Computed values

formula, space group, system, method, remark, result
Al3 Ru1, #59, using the AgAl3 cell parameters, PBEsol+DMFT, -, largest lasting moment of a d shell in the paramagnet 0.139 μB; largest instantaneous moment of a d shell 1.470 μB; mass enhancement of the quasiparticles 1.111
NiZrF6, Fm-3m, -1.5% biaxial strain in the (001) plane, PBEsol+DMFT, -, largest lasting moment of a d shell in the paramagnet 1.927 μB; largest instantaneous moment of a d shell 1.946 μB
HfPdPtAu, F222, -, PBEsol+DMFT, -, largest lasting moment of a d shell in the paramagnet 0.000 μB; largest instantaneous moment of a d shell 0.762 μB; mass enhancement of the quasiparticles 1.004
Hf1 Pd2 Te6, #148, -, PBEsol+DMFT, -, largest lasting moment of a d shell in the paramagnet 0.030 μB; largest instantaneous moment of a d shell 0.828 μB; mass enhancement of the quasiparticles 1.016
Cu1 O3 Sr2, #71, -1.2% equibiaxial strain in (001), PBEsol+DMFT, -, largest lasting moment of a d shell in the paramagnet 0.161 μB; largest instantaneous moment of a d shell 0.767 μB; mass enhancement of the quasiparticles 1.703
Cr1 Fe1 Ir2, #119, -, PBEsol+DMFT, -, largest lasting moment of a d shell in the paramagnet 1.179 μB; largest instantaneous moment of a d shell 2.366 μB; mass enhancement of the quasiparticles 2.117
Hf1 Nb2 Se6, #162, -, PBEsol+DMFT, -, largest lasting moment of a d shell in the paramagnet 0.228 μB; largest instantaneous moment of a d shell 1.713 μB; mass enhancement of the quasiparticles 1.148
Sb2 V1, #140, -, PBEsol+DMFT, -, largest lasting moment of a d shell in the paramagnet 0.502 μB; largest instantaneous moment of a d shell 1.952 μB; mass enhancement of the quasiparticles 1.412
Cr1 Se2, #205, -, PBEsol+DMFT, -, largest lasting moment of a d shell in the paramagnet 3.180 μB; largest instantaneous moment of a d shell 3.449 μB
KInRuH6, P312, -, PBEsol+DMFT, -, largest lasting moment of a d shell in the paramagnet 0.000 μB; largest instantaneous moment of a d shell 1.302 μB
C1 Ge3 Sn2 V2, #25, using the Sn2Si2CGe3 cell parameters, PBEsol+DMFT, -, largest lasting moment of a d shell in the paramagnet 1.265 μB; largest instantaneous moment of a d shell 2.280 μB; mass enhancement of the quasiparticles 1.825
Ti3Ni3GeSi2, P-62m, -, PBEsol+DMFT, -, largest lasting moment of a d shell in the paramagnet 0.116 μB; largest instantaneous moment of a d shell 1.625 μB; mass enhancement of the quasiparticles 1.239
N1 Pd1 Sc1 Ti2, #140, -, PBEsol+DMFT, -, largest lasting moment of a d shell in the paramagnet 0.161 μB; largest instantaneous moment of a d shell 1.587 μB; mass enhancement of the quasiparticles 1.197
Pt1 Si1 Ti1, #216, at p = 6 GPa, PBEsol+DMFT, -, largest lasting moment of a d shell in the paramagnet 0.000 μB; largest instantaneous moment of a d shell 1.576 μB
Co1 Ni4 Pd1, #156, uniaxially strained by +1.2% along [11-20], PBEsol+DMFT, -, largest lasting moment of a d shell in the paramagnet 1.292 μB; largest instantaneous moment of a d shell 1.787 μB; mass enhancement of the quasiparticles 2.690
Mn3 Pt1, #221, -, PBEsol+DMFT, -, largest lasting moment of a d shell in the paramagnet 1.418 μB; largest instantaneous moment of a d shell 2.472 μB; mass enhancement of the quasiparticles 3.082
Ni2 O6 Sb1 Sc1, #146, -, PBEsol+DMFT, not the ground state, largest lasting moment of a d shell in the paramagnet 1.885 μB; largest instantaneous moment of a d shell 1.920 μB
Fe1 Ni1 Sb1, #189, -, PBEsol+DMFT, not the ground state, largest lasting moment of a d shell in the paramagnet 2.165 μB; largest instantaneous moment of a d shell 2.502 μB
Mo3 N1, #187, -, PBEsol+DMFT, -, largest lasting moment of a d shell in the paramagnet 0.220 μB; largest instantaneous moment of a d shell 1.803 μB; mass enhancement of the quasiparticles 1.167
V1 W4 Zr1, #216, -, PBEsol+DMFT, -, largest lasting moment of a d shell in the paramagnet 0.359 μB; largest instantaneous moment of a d shell 2.013 μB; mass enhancement of the quasiparticles 1.141
MnCu, P4/mmm, -, PBEsol+DMFT, -, largest lasting moment of a d shell in the paramagnet 3.131 μB; largest instantaneous moment of a d shell 3.384 μB
ordered NbW0.5Mo0.5, #35, -, PBEsol+DMFT, -, largest lasting moment of a d shell in the paramagnet 0.077 μB; largest instantaneous moment of a d shell 1.745 μB; mass enhancement of the quasiparticles 1.077
K2 O6 Ru1 Ta1, #225, -, PBEsol+DMFT, -, largest lasting moment of a d shell in the paramagnet 2.227 μB; largest instantaneous moment of a d shell 2.575 μB
Co2 Cu1 O4 Sr1, #123, -, PBEsol+DMFT, -, largest lasting moment of a d shell in the paramagnet 2.811 μB; largest instantaneous moment of a d shell 2.857 μB
defect chalcopyrite MnGa2S4, -, +3% equibiaxial strain in (001), PBEsol+DMFT, -, largest lasting moment of a d shell in the paramagnet 4.799 μB; largest instantaneous moment of a d shell 4.820 μB
2H-NbS2, -, -, PBEsol+DMFT, -, largest lasting moment of a d shell in the paramagnet 0.248 μB; largest instantaneous moment of a d shell 1.691 μB; mass enhancement of the quasiparticles 1.177
Mn1 Ni4, #71, -, PBEsol+DMFT, -, largest lasting moment of a d shell in the paramagnet 3.457 μB; largest instantaneous moment of a d shell 3.635 μB
D022 VPd3, I4/mmm, -1% biaxial strain in the (001) plane, PBEsol+DMFT, -, largest lasting moment of a d shell in the paramagnet 1.037 μB; largest instantaneous moment of a d shell 2.198 μB; mass enhancement of the quasiparticles 1.794
Cu4 Ni1 Ta1, #216, using the TaPtCu4 cell parameters, PBEsol+DMFT, -, largest lasting moment of a d shell in the paramagnet 0.073 μB; largest instantaneous moment of a d shell 1.025 μB; mass enhancement of the quasiparticles 1.095
F6 Ni1 Pb2, #147, using the Sn2NiF6 cell parameters, PBEsol+DMFT, -, largest lasting moment of a d shell in the paramagnet 1.934 μB; largest instantaneous moment of a d shell 1.951 μB
MnPtCu2, I4/mmm, +3% uniaxial strain along [110], PBEsol+DMFT, -, largest lasting moment of a d shell in the paramagnet 3.868 μB; largest instantaneous moment of a d shell 3.970 μB
Al1 Ti1 Y1, #129, -, PBEsol+DMFT, -, largest lasting moment of a d shell in the paramagnet 0.388 μB; largest instantaneous moment of a d shell 1.691 μB; mass enhancement of the quasiparticles 1.208